With HSE06+BSE, we obtain for KHS (P21/m) (+1.2% biaxial strain in the (001) plane) a refractive index at 589 nm with excitons of 1.946. Calculations on MgScIrGe (F-43m) with revPBE0 yield a calculated band gap of 1.56 eV. With HSE06 hybrid DFT, we obtain for epsilon-Ag3Sn (Pmmn) (-1.5% uniaxial strain along [010]) a calculated band gap of 0.00 eV. In the lab, unstrained Ag3Sn (Pmmn) shows a band gap of 0 eV (a metal, no gap). Calculations on InAlSe2 (R3m) with PET-OMAD-S (machine-learned potential) yield a volume of 22.5 Å³/atom. With DFT (PBEsol), we obtain for ScGaAl2N4 (Pmm2) (+1% biaxial strain in the (001) plane) (remark: without LO-TO splitting) a highest zone-center phonon of 695 cm-1. Calculations on ScPtRh2 (P4/mmm) (at 10 GPa) with r2SCAN meta-GGA yield a volume of 14.5 Å³/atom. Calculations on NaGaP2Se3S3 (P1) with rVV10 yield a bulk modulus of 26 GPa. Calculations on Mg3ZrPd4 (P4/mmm) with mBEEF yield a density of states within about 0.2 eV of the Fermi level of 0.452 states/eV per atom. Calculations on zinc-blende AlAs (F-43m) with TASK yield a calculated band gap of 2.46 eV. In the lab, it shows a band gap of 2.2 eV (0 K). With PET-OMAD-S+D3(BJ) (machine-learned potential), we obtain for AuIrS2 (R-3m) (+2% uniaxial strain along [0001], other dimensions held) an energy relative to the unstrained cell of 7.478 meV/atom and a uniaxial stress, positive in tension of 6.412 GPa. With HSE06 hybrid DFT, we obtain for Ca2HgZnSe4 (R3m) an electron effective mass of 0.16 m_e. Calculations on epsilon-Ti2N (-3% biaxial strain in the (110) plane, other dimensions held) with GFN1-xTB (tight binding) yield an energy relative to the unstrained cell of 29.75 meV/atom and a mean in-plane stress, positive in tension of -14.23 GPa. Calculations on Zn3S2Te (I-4m2) with r2SCAN meta-GGA yield a lattice constant a of 4.000 Å, a lattice constant c of 16.75 Å, a density of 4.808 g/cm³, a mean distance to the nearest neighbour of 2.406 Å, a shortest distance from Te to its first shell of neighbours of 2.589 Å and a longest distance from Te to its first shell of neighbours of 2.589 Å. Calculations on Ta3Mo4 (R3m) with MACE-MPA-0 (machine-learned potential) yield a bulk modulus of 289 GPa. With AM05, we obtain for Ag2H6As2IBr (Pm) a mean electronic relative permittivity of 4.194 and a long-wavelength refractive index (mean over directions) of 2.048. Calculations on Zr4Ni4AlGaSb2 (I-4) with PET-OMat-S (machine-learned potential) yield a bulk modulus of 122 GPa.